With DFT-LDA, we obtain for Lu2Ge2O7 in C2/m a shear modulus of 53 GPa and a Young modulus of 141 GPa.